* AgHg2InTeSe3 (space group Cm): HSE06 mean atomic volume 30.3 Å3/atom